Crystal  Space group  Theory  Bulk modulus [GPa]
trigonal CaGe2S2  #164  r2SCAN+rVV10  58